DFT results

Compound, Symmetry, System, Theory, Remark, Result
rhombohedral Li6UO6 (hexalithium uranate), R-3m, "(10-11) facet, 5.2 Å film", HISS+SOC, -, valence band maximum below the vacuum level 6.09 eV
tetragonal SnSi2As4, P-42m, "neutral Si interstitial, 28-atom cell, from the pure elements", DFT (r2SCAN), -, ΔEf 2.24 eV
hexagonal Pd6Ge2Sb(10-10) surface, P-62m, 6.2 Å film, hybrid DFT (HSE06), doubtful: it includes the strain energy of another functional's geometry, E_surf 1.33 J m⁻²
orthorhombic Pd2Cu3Ga8(010) surface, Cmmm, 6.1 Å film, DFT (r2SCAN), -, E_surf 1.24 J m⁻²
triclinic CaB2O4 (calcium metaborate), P1, "neutral O vacancy (site 2 of 4), 28-atom cell", DFT (r2SCAN), -, calculated widest band gap in the vicinity of the Fermi level 4.940 eV; calculated energy gap between occupied and unoccupied states 4.940 eV
monoclinic KMgCuS2, P2/c, "neutral Mg vacancy, 40-atom cell, from the pure elements", DFT (r2SCAN), -, ΔEf 4.75 eV
monoclinic CaBiO2Cl(010) surface, P21/m, 8.2 Å film, PBEsol+D3(BJ), -, conduction band minimum below the vacuum level 2.68 eV
SrPdTe, P-6m2, "neutral Sr vacancy (site 1 of 2), 36-atom cell, from the pure elements", PET-MAD-S 1.6 (machine-learned potential), -, ΔEf 3.74 eV